Computed values

r2SCAN with semicore states run on amorphous Ga2O3, Ga atom (bonded to 4 O at 1.82 to 1.90 Å) (the higher in coupling of 2 such), defect-free, quenched sample 8 (remark: such values missed their lab check; a learned potential made the glass) finished: NQCC C_Q for Ga-71 = 20.5 MHz
r2SCAN with semicore states run on amorphous In-Ga-Zn oxide (In:Ga:Zn = 10:1:1), In atom (bonded to 6 O at 2.09 to 2.28 Å), defect-free, quenched sample 7 (remark: such values missed their lab check, which had only other elements; a learned potential made the glass) finished: quadrupole coupling constant C_Q of ¹¹⁵In = -211 MHz
r2SCAN run on baddeleyite-type HfO2, lutetium-on-hafnium substitution next to a sulfur-on-oxygen substitution, charge-state-specific ground-state geometry (remark: not checked against measurements) finished: relaxation volume for q = -1, EF at the VBM = 7.9 Å³, relaxation volume for q = -1, EF at the CBM = 7.0 Å³, strain derivative of the defect formation energy, dE_f/dε, for biaxial tension in the (001) plane, q = -1, EF at the VBM = -389 meV/%, formation energy change per unit tensile strain under [100] uniaxial stress, q = -1, EF at the valence band maximum = -70 meV/%
DD-PBE0 on HSE06 geometries run on diamond (C), substitutional gallium atom, charge +1, spin 1, about C3v symmetry, nucleus: C with 4 C at 1.49 to 1.56 Å, 1.49 Å from the atom with the most spin, mean of 3 alike (remark: probably depends on the cell's size) finished: isotropic ¹³C hyperfine coupling constant = -4.49 MHz, axial component b of the carbon-13 hyperfine tensor (A∥ = a + 2b) = 1.15 MHz, net spin within the atom's Voronoi cell = 0.010 electrons
HSE06 run on wurtzite AlN, sodium-on-aluminum substitution, charge +2, spin 1, about C3v symmetry, nucleus: Al with 4 N at 1.87 to 1.91 Å, 3.25 Å from the atom with the most spin, mean of 3 alike (remark: the ground state is unsure; may be spin-contaminated) finished: ²⁷Al nuclear quadrupole coupling constant (NQCC) = 5.70 MHz, EFG asymmetry (Vxx − Vyy)/Vzz = 0.05, net spin within the atom's Voronoi cell = 0.002 electrons, l = 0 projected spin population in the atom's PAW sphere = 0.003 electrons, l = 1 component of the spin population in the atom's PAW sphere = 0.005 electrons, d contribution to the site's PAW-sphere spin magnetisation = -0.004 electrons
HSE06 on r2SCAN geometries run on amorphous In-Ga-Zn-O (In:Ga:Zn = 2:2:1), O atom (bonded to 3 In; 3.62 Å from the defect) at interstitial H (charge -1; as a hydroxyl; nearest metals In at 2.6 Å, Ga at 2.7 Å, In at 2.8 Å, Ga at 2.8 Å and In at 2.8 Å) (remark: such values missed their lab check; a learned potential made the glass; metals trap two of the electrons, and in HSE06 such forms are almost never as stable as charge +1; includes a lasting rearrangement of the glass) finished: ¹⁷O quadrupole coupling constant (C_Q) = 5.55 MHz
HSE06 run on monoclinic ZrO2, iridium-on-zirconium substitution, charge +2, spin 3/2, about C1 symmetry, nucleus: O with 1 Ir at 1.94 Å and 3 Zr at 2.29 to 2.67 Å, 1.94 Å from the atom with the most spin finished: smallest-magnitude principal value of the ¹⁷O hyperfine tensor = 6.94 MHz, principal component of A(¹⁷O) with the second-largest magnitude = -8.31 MHz, ¹⁷O principal hyperfine coupling constant (largest in magnitude) = -19.1 MHz, core correction A1c to the ¹⁷O Fermi-contact hyperfine coupling = 10.5 MHz
r2SCAN run on cubic GaSb in #216, uniaxial strain εzz, z ⊥ (100), εxx = εyy = εxy = 0 finished: σ_true (tension, ε = 1.2%) = 1.01 GPa, σ_true (tension, ε = 3%) = 2.46 GPa, σ_true (tension, ε = 6%) = 4.70 GPa, σ_true (tension, ε = 9%) = 6.73 GPa, σ_true (tension, ε = 12%) = 8.49 GPa, σ_true (tension, ε = 15%) = 9.97 GPa
CCSD(T)//ωB97X-D3(BJ) run on electron-induced cleavage of a free GeF4(OH2) molecule into neutral GeF4, the H2O⁺ fragment ion and 2 outgoing electrons (remark: not checked against measurements) finished: thermochemical threshold Eth(0 K) = 12.79 eV
RPBE run on Ar diffusion along the Σ5(210)[001] STGB in fcc Rh (remark: the same calculation in r2SCAN missed its lab check; may depend on the cell's width) finished: activation energy difference relative to bulk diffusion, along the easiest direction = -0.51 eV, activation energy in the easiest direction minus the bulk value, plus the segregation energy = -2.83 eV
G0W0@ωB97X-D3(BJ)//ωB97X-D3(BJ) run on gaseous RuO2(OH), name: hydroxodioxoruthenium (remark: not checked against measurements) finished: binding energy of occupied level 7 counted down from the HOMO, degenerate levels counted once = 13.6 eV, binding energy of occupied level 8 counted down from the HOMO, degenerate levels counted once = 13.8 eV, binding energy of occupied level 9 counted down from the HOMO, degenerate levels counted once = 14.9 eV, binding energy of occupied level 10 counted down from the HOMO, degenerate levels counted once = 15.1 eV, binding energy of occupied level 11 counted down from the HOMO, degenerate levels counted once = 15.4 eV, binding energy of occupied level 12 counted down from the HOMO, degenerate levels counted once = 16.0 eV
LC-ωPBE-D3(BJ)/SMD//B3LYP-D4 run on Sc–N bond scission in Sc(OH)2(H2O)-NHSc(OH)2(H2O), a molecular model of ScN, via acidic hydrolysis with H3O⁺ in water, with 3 extra water molecules treated explicitly, 1 mol L⁻¹ etchant, via hydrolysis (remark: this method missed its lab check; the metal has fewer neighbors than in many solids, so may react far more easily than its film; the metal may hold too few waters; ωB97M-V's barriers on metals are below measured ones; forms with a further bridge, which can be much lower, were left out) finished: Δ‡G at 25 °C (greatest increase from the reactants or any preceding local minimum) = 53.7 kJ/mol, decadic logarithm of the Eyring–Polanyi rate per bond in s⁻¹ at 25 °C with etchant at 1 mol dm⁻³ = 3.4
RPBE//r2SCAN+rVV10 run on (101)-oriented alpha-cristobalite SiO2 with a silanol number of 4.9 OH/nm2 (all single silanols), reaction Ga-O-H* + SiH(NMe2)3 → Ga-O-SiH(NMe2)2* + HNMe2 (next cycle's ligand exchange; following O-H* + GaMe3 → O-GaMe2* + CH4 and then O-GaMe2* + H2O → O-GaMe(OH)* + CH4 and then O-GaMe(OH)* + H2O → O-Ga(OH)2* + CH4; the grafted Ga is bonded to one O and one OH of the surface), lateral cell size 1.63 nm² (remark: not checked against measurements; includes a rearrangement after desorption; the by-product is still bonded; the starting surface has a lower form) finished: E_des of the gas-phase product = -1.18 eV
PBEsol ΔSCF on r2SCAN+rVV10 geometries run on β-Si3N4 (0001) with surface densities of 6.0 nm⁻² for NH2 and 6.0 nm⁻² for NH, C atom (in C5H7O2, which has no bond to the surface; bonded to 3 H and C; one of 2 alike) of reacted acetylacetone (enol) (split into C5H7O2 (with no bond to the surface) and H (on N)), at a coverage of 0.67/nm² (remark: not checked against measurements; other products may be lower) finished: ΔBE(C 1s) relative to the C bonded to 3 H and C in gaseous acacH, average of 2 such atoms = -2.12 eV
optB88-vdW on rev-vdW-DF2 geometries run on uncovered (110) surface of TiO2 with the rutile structure, ordered monolayer of the alcohol C18H38O (R-OH → RO* + H*, R = octadecyl, H* on a surface anion), 3.49 molecules per square nanometre, with 2 in the computational cell (remark: not checked against measurements; sensitive to the slab's thickness; protons moved, so the layer isn't quite the equation's product) finished: per-molecule reaction energy ΔEr (from the uncoated surface and gaseous reactant, ΔEr < 0 favorable) = -3.35 eV
RPBE//rev-vdW-DF2 run on SiF2I adsorbed on the (110) facet of tetragonal-phase MoSi2 terminated by molybdenum and silicon (remark: the same calculation in rev-vdW-DF2 missed its lab check) finished: formation energy referenced to gas-phase HF, SiH4, HI and H2 = -3.97 eV
optB88-vdW//rev-vdW-DF2 run on SiBrI2 adsorbed at the Si-terminated ZrSi2(021) surface, indexed with c < a < b (remark: the same calculation in rev-vdW-DF2 missed its lab check; some starts fell apart, so it may be short-lived) finished: formation energy referenced to gas-phase HBr, SiH4, HI and H2 = -3.62 eV
r2SCAN+rVV10 on r2SCAN geometries run on Ru atom inserted into amorphous Y2O3, averaged over the lowest-energy site in each cell (remark: not checked against measurements; a learned potential made the glass) finished: ε(4+/3+) − Ev = 0.83 eV, ε(3+/2+) − Ev = 1.48 eV, ε(2+/0) − Ev = 2.56 eV
r2SCAN run on TaN in P-6m2, Sb on N's site (remark: not checked against measurements) finished: heat of solution of antimony (references: bulk Sb, N2) = 11.37 eV
r2SCAN run on zinc-blende ZnSe, selenium vacancy next to a selenium vacancy, charge-state-specific ground-state geometry (remark: not checked against measurements) finished: lowest diagonal component of the elastic dipole tensor in its principal axes, for charge state +2 and a Fermi level at the valence band edge (positive if it swells the crystal) = -2.2 eV, median eigenvalue of Pij for q = +2 and EF = Ev (positive = lattice expansion) = 4.4 eV, largest elastic dipole eigenvalue at charge +2, Fermi energy at the valence-band maximum (positive if the lattice expands) = 5.7 eV
r2SCAN run on Ni impurity at the Σ9 (114)[1-10] symmetric tilt grain boundary in face-centered cubic Cu, replacing Cu at the most open boundary site, coverage of one solute atom per 1.08 nm² (remark: this method missed its lab check) finished: segregation energy from substitutional solution in bulk copper (negative when the solute is bound) = 0.10 eV
r2SCAN run on amorphous In-Ga-O with In:Ga = 3:1, O atom (bonded to 3 In and 1 Ga; 3.75 Å from the defect) at interstitial H (charge -1; as a hydroxyl; nearest metals In at 2.3 Å, In at 2.4 Å, In at 2.7 Å, In at 2.9 Å and In at 2.9 Å) (remark: such values missed their lab check; a learned potential made the glass; metals trap two of the electrons, and in HSE06 such forms are almost never as stable as charge +1) finished: ¹⁷O quadrupole coupling constant (C_Q) = 2.81 MHz, electric-field-gradient (EFG) asymmetry η = 0.67
r2SCAN run on cubic Mo in #229, substitutional Ru-Cl pair (both on Mo sites), 108-site supercell, 3.04 Å apart on lattice sites 2.73 Å apart, no shared host neighbours finished: change in relaxation volume upon pair formation = -0.5 Å³, maximum host-atom displacement = 0.07 Å, Bader charge on Ru = -0.79 e, minimum Ru-Mo distance = 2.66 Å, off-centre shift of ruthenium relative to its lattice site = 0.06 Å, Bader charge on Cl = -0.78 e
r2SCAN run on amorphous In2O3, In atom (bonded to 4 O; 3.47 Å from the defect) at interstitial H (charge -1; as a hydroxyl; nearest metals In at 2.5 Å, In at 2.6 Å, In at 2.8 Å, In at 2.9 Å and In at 3.0 Å) (remark: such values missed their lab check, which had only other elements; a learned potential made the glass; it may ionize in a larger cell; metals trap two of the electrons, and in HSE06 such forms are almost never as stable as charge +1; includes a lasting rearrangement of the glass) finished: quadrupole coupling constant C_Q of ¹¹⁵In = -264 MHz, electric-field-gradient (EFG) asymmetry η = 0.74
r2SCAN run on amorphous In-Zn oxide (In:Zn = 1:3), In atom (bonded to 6 O; 3.18 Å from the defect) at an O vacancy with one H 3.9 Å away (charge -1; as H on metal; the missing O was bonded to 1 In and 3 Zn; the metals nearest to the vacant site are Zn at 1.5 Å, Zn at 1.7 Å, Zn at 1.8 Å, Zn at 2.6 Å and Zn at 2.9 Å) (remark: such values missed their lab check, which had only other elements; a learned potential made the glass; metals trap two of the electrons, and in HSE06 such forms are almost never as stable as charge +1) finished: quadrupole coupling constant C_Q of ¹¹⁵In = -119 MHz, electric-field-gradient (EFG) asymmetry η = 0.77
PBE0-D3(BJ) on r2SCAN+rVV10 geometries run on amorphous Si2N2O, reaction Si-N + HCl → Si-Cl + H-N of one molecule with one Si-N bond, at one 1.72 Å bond picked as typical, with the attacked Si bonded to 4 N, and the leaving N to 3 Si at angles of 118° and 128° to the bond (remark: the same calculation in r2SCAN+rVV10 missed its lab check on reaction energies; a learned potential made the glass; other bonds change too; the molecule splits at another bond first; the attacked bond doesn't fully break) finished: energy change on reaction, starting from the free gas and the gas-free glass (negative when favoured) = 1.17 eV
TASK run on complex of one oxygen vacancy and 2 hydrogen atoms near the interface of GeO2 on Ge(001), at a depth of 0.4 Å in amorphous GeO2 from interface 1 (remark: one site in one model; shallow levels aren't counted) finished: stable charge state throughout the Ge band gap = 0.00 e
r2SCAN+rVV10 run on single Cs atom on freestanding GaSe monolayer with one Se vacancy in the top Se layer (remark: this method missed its lab check; may not be converged) finished: ETS (through-sheet penetration, free atom = 0) = 2.58 eV, E_f of the penetration transition state (μ_Cs = bulk Cs) = 3.35 eV, ETS for penetration vs. adatom on the pristine sheet = 3.90 eV
rev-vdW-DF2 run on reaction Ti(N(CH3)2)3(Cp)* + H* → Ti(N(CH3)2)3* + CpH* on Si-terminated TiSi(210) (axes b < c < a) (remark: this method missed its lab check; the path may rise further; a lower path, on which other bonds change too, may exist; an H atom lies under the surface at this top, so a lower path may exist; only an estimate, as no saddle converged) finished: E_act vs. separately adsorbed reactants = 0.89 eV
PBEsol run on otherwise hydrogen-terminated Ge(110) surface, band of the antisymmetric Ge-B stretch of BH2 bonded to two Ge (mixed with the motion of the slab's own bonds; one mode per cell) at the reacting site after the step B2H6(g) → BH3* + BH3(g) (at two bonded surface atoms (bare Ge and bare Ge)), A_cell = 1.4 nm² (remark: not checked against measurements; the product may have lower forms) finished: IR band intensity per simulation cell (electric field along the surface normal) = 0.6 km/mol
r2SCAN run on amorphous Ga-Zn-O with Ga:Zn = 2:1, O atom (bonded to 3 Ga; 3.99 Å from the defect) at interstitial H (charge -1; as a hydroxyl; nearest metals Ga at 2.2 Å, Ga at 2.2 Å, Zn at 2.4 Å, Ga at 2.9 Å and Ga at 3.1 Å) (remark: not checked against measurements; a learned potential made the glass; metals trap two of the electrons; without the cell's charged background, about 0.2 eV higher per unit of positive charge; with the core hole its sign may differ) finished: initial-state O 1s binding energy relative to the average for oxygen in the defect-free film = 0.95 eV, initial-state O 1s core-level shift (CLS) from the same atom's binding energy in the pristine structure = 0.73 eV
HSE06 run on 4H-SiC, chlorine-on-carbon substitution next to a magnesium-on-silicon substitution, 4H polytype, charge 0, spin 1/2, on the hexagonal site of C and the quasi-cubic site of Si, about C1 symmetry, nucleus: C with 4 Si at 1.85 to 1.90 Å, 4.36 Å from the atom with the most spin finished: isotropic ¹³C hyperfine coupling constant = 27.4 MHz, axial component b of the carbon-13 hyperfine tensor (A∥ = a + 2b) = 1.07 MHz, net spin within the atom's Voronoi cell = 0.013 electrons, l = 0 projected spin population in the atom's PAW sphere = 0.004 electrons, l = 1 component of the spin population in the atom's PAW sphere = 0.005 electrons